First-principles data

At the r2SCAN level, Zr3NbN2 (zirconium niobium nitride) (Cmcm) shows a mass per unit volume of 7.07 g/cm^3, an energy above the lowest-energy combination of other phases of 68 meV per atom, an E_coh of 6.79 eV/atom and a density of states at the Fermi level of 0.40 per eV per atom. According to r2SCAN, Mg2TaN3 (magnesium tantalum nitride) (C2/m) has a mass per unit volume of 7.23 g/cm^3, an energy above the lowest-energy combination of other phases of -205 meV per atom and an E_coh of 5.61 eV/atom. At the r2SCAN level, Sc5GeS5 (C2/m) shows a mass per unit volume of 3.48 g/cm^3, an energy above the lowest-energy combination of other phases of 5 meV per atom, an E_coh of 5.49 eV/atom and a density of states at the Fermi level of 0.21 per eV per atom. According to r2SCAN, Cu2InBSe4 (I-4) has a mass per unit volume of 5.73 g/cm^3, an energy above the lowest-energy combination of other phases of 51 meV per atom and an E_coh of 3.66 eV/atom. At the r2SCAN level, PuNbO4 (plutonium niobium oxide) (C2/c) shows a mass per unit volume of 8.45 g/cm^3, an energy above the lowest-energy combination of other phases of -81 meV per atom and an E_coh of 6.77 eV/atom. Measurements on PuNbO4 (C2/c) find a density of 8.29 g/cm³ (monoclinic). At the r2SCAN level, Er2Al (Pnma) shows a mass per unit volume of 7.90 g/cm^3, an energy above the lowest-energy combination of other phases of -22 meV per atom and a density of states at the Fermi level of 0.71 per eV per atom. Measurements on it find a density of 8.062 g/cm³ (X-ray density). At the r2SCAN level, FeSi4P4 (P1) shows a mass per unit volume of 3.39 g/cm^3, an energy above the lowest-energy combination of other phases of -24 meV per atom and an E_coh of 4.36 eV/atom. At the r2SCAN level, PrTa3O9 (praseodymium tantalum oxide) (P21/m) shows a mass per unit volume of 8.13 g/cm^3 and an energy above the lowest-energy combination of other phases of -7 meV per atom. According to r2SCAN, ZnBeTe2 (zinc beryllium telluride) (P-4m2) has a mass per unit volume of 5.36 g/cm^3, an energy above the lowest-energy combination of other phases of 19 meV per atom and an E_coh of 2.95 eV/atom. According to r2SCAN+U, Cs2NaCrF6 (R-3m) has a mass per unit volume of 4.45 g/cm^3 and an energy above the lowest-energy combination of other phases of -41 meV per atom. According to r2SCAN+U+rVV10, Ba2VO4 (P21/c) has a mass per unit volume of 5.44 g/cm^3 and an energy above the lowest-energy combination of other phases of -2 meV per atom. According to r2SCAN, intermetallic Ta2PtBe2 (P4/mbm) has a mass per unit volume of 14.51 g/cm^3, an energy above the lowest-energy combination of other phases of -63 meV per atom, an E_coh of 6.38 eV/atom and a density of states at the Fermi level of 0.31 per eV per atom. According to r2SCAN+rVV10, intermetallic CaMgBi (I4/mmm) has a mass per unit volume of 5.43 g/cm^3, an energy above the lowest-energy combination of other phases of 22 meV per atom, an E_coh of 2.92 eV/atom and a density of states at the Fermi level of 0.19 per eV per atom. At the r2SCAN+U+rVV10 level, Ba15SrMn8I48 (barium strontium manganese iodide) (P1) shows a mass per unit volume of 5.04 g/cm^3 and an energy above the lowest-energy combination of other phases of 4 meV per atom. According to r2SCAN, intermetallic AcAu (Cmcm) (no spin) has a mass per unit volume of 11.49 g/cm^3, an E_coh of 4.37 eV/atom and a density of states at the Fermi level of 0.606 per eV per atom. According to r2SCAN+rVV10, Rb2KGdI6 (C2) has a mass per unit volume of 3.83 g/cm^3, an energy above the lowest-energy combination of other phases of 55 meV per atom and an E_coh of 3.18 eV/atom. At the r2SCAN level, CaAgF5 (calcium silver fluoride) (P-1) shows a mass per unit volume of 3.56 g/cm^3, an energy above the lowest-energy combination of other phases of 77 meV per atom and an E_coh of 3.77 eV/atom. At the r2SCAN level, NaAg2CuTe2 (R3m) shows a mass per unit volume of 6.36 g/cm^3, an energy above the lowest-energy combination of other phases of 63 meV per atom, an E_coh of 2.85 eV/atom and a density of states at the Fermi level of 0.01 per eV per atom. At the r2SCAN level, Tm5Rh4Ge10 (thulium rhodium germanide) (P4/mbm) shows a mass per unit volume of 9.35 g/cm^3, an energy above the lowest-energy combination of other phases of -7 meV per atom and a density of states at the Fermi level of 0.34 per eV per atom. At the r2SCAN level, Sn11ReO24 (tin rhenium oxide) (Pmmm) shows a mass per unit volume of 7.19 g/cm^3, an energy above the lowest-energy combination of other phases of 21 meV per atom and an E_coh of 4.93 eV/atom. At the r2SCAN level, intermetallic MnAl3 (Pnma) (no spin) shows a mass per unit volume of 3.89 g/cm^3, an E_coh of 3.58 eV/atom and a density of states at the Fermi level of 0.135 per eV per atom. As measured, MnAl3 (phase not stated) has a density of 3.896 g/cm³ (X-ray). At the r2SCAN level, Y3Ni7Ge4 (C2/m) shows a mass per unit volume of 7.58 g/cm^3, an energy above the lowest-energy combination of other phases of 43 meV per atom, an E_coh of 4.92 eV/atom and a density of states at the Fermi level of 0.62 per eV per atom. According to r2SCAN, Ti6Ga2C (titanium gallium carbide) (P-3m1) has a mass per unit volume of 5.37 g/cm^3, an energy above the lowest-energy combination of other phases of 44 meV per atom, an E_coh of 5.13 eV/atom and a density of states at the Fermi level of 0.75 per eV per atom. At the r2SCAN level, Sr2ZnGe2O7 (P-421m) shows a mass per unit volume of 4.67 g/cm^3, an energy above the lowest-energy combination of other phases of -19 meV per atom and an E_coh of 5.12 eV/atom.